compound	symmetry	theory	theoretical bandgap [eV]
Zn<sub>7</sub>Se<sub>4</sub>S<sub>2</sub>Te	Cm, #8	HSE12s	1.98